Within SevenNet-l3i5 (machine-learned potential), RhCu₂Al₄ in R3̄m is found to have a Hill-averaged shear modulus G_H of 26.27 GPa, a Hill Young's modulus E_H of 73.27 GPa, an elastic tensor component C11 of 164.5 GPa, an elastic tensor component C12 of 109.1 GPa, an elastic tensor component C13 of 72.82 GPa and an elastic tensor component C33 of 205.3 GPa.
Within HSE, Mg₄STe₃ in Amm2 is found to have a formation energy of -1.1 eV per atom.
PbGe in C2/m (at 2 GPa) was studied in r²SCAN, where its lattice parameter a equals 14.51 Å, its b-axis length equals 4.422 Å, its cell parameter along the c axis equals 7.682 Å, its crystal density equals 7.646 g cm⁻³, its mean distance to the closest neighbouring atom equals 2.575 Å and its average Pb-site bond length (4 nearest neighbors) equals 2.805 Å.
Within r²SCAN, WRuRhPt in Pmmm is found to have a density of states N(E) averaged over approximately E_F ± 0.2 eV of 0.758 states/eV per atom and an average band velocity magnitude at E_F of 3.852 10⁵ m/s.
Within r²SCAN, TaZrCN in P63mc is found to have a resistivity ρ at 300 K of 34 micro-ohm cm.
ScGe₂ (scandium digermanide) in Cmcm (+1% biaxial strain in the (001) plane) was studied in PET-OMat-S (machine-learned potential), where its lowest zone-centre optic mode frequency (negative when imaginary) equals 84.35 cm⁻¹.
Within GGA-PBEsol, IrPTe in Pca2₁ (on the lattice of IrAsTe) is found to have a theoretical E_g (direct) of 1.337 eV.
Within PET-OMat-S (machine-learned potential), La₂CuGaAl₆ in P4mm is found to have a lowest zone-centre optic mode frequency (negative when imaginary) of 71.68 cm⁻¹.